DFT results

## PdCoLaP₂, (110)-oriented film, thickness ≈ 8 Å, indexed as {100} in the underlying tetragonal cell, Ni substituted for the outermost Co
r2SCAN results
work function: 3.96 eV

## TlAlMo2O8 in P-3m1, neutral Mo vacancy, 36-atom cell
r²SCAN+rVV10 results
net spin moment of the cell: 6 μB
largest spin moment on one atom: 1.671 μB

## Ti₈C₂N₃ (110) in #12, 10.2 Å thick layer
HSE06 results
remark: doubtful: it includes the strain energy of another functional's geometry
surface energy: 2.57 J/m²

## MgZrGa6 in P4/mmm, neutral Mg vacancy, 32-atom cell, from the pure elements
HSE06 results
remark: doubtful: it includes the strain energy of another functional's geometry
defect formation energy: 0.11 eV

## B1 AgBr, Cl dopant on a Br site, substituted fraction x = 1/16
PBEsol results
substitution energy: -0.07 eV

## CoCeSb₂ (101) in #129, 7.8 Å thick layer
PBEsol results
surface energy: 0.93 J/m²

## K₄H₃F (100) in #139, 13.7 Å thick layer
r2SCAN results
electron affinity: 0.37 eV

## Sb₄S₂SeTe₃ in #8
rVV10 results
hole mass (harmonic mean over directions): 0.191 m_e

## NbNaK₂O₄ (100) in #82, 8.6 Å thick layer
HSE06 results
theoretical band gap: 4.51 eV

## Sc6CN2 in C2/m
PET-OMAD-S (machine-learned potential) results
volume: 16.0 Å³ per atom

## Ca₂RaAs₂ (112̄0) in #164, 7.3 Å thick layer
HISS results
theoretical smallest direct gap: 1.389 eV

## α-PbO2-type SnO₂, Cu dopant on a Sn site, substituted fraction x = 1/16
HSE06 results
substitution energy: 7.00 eV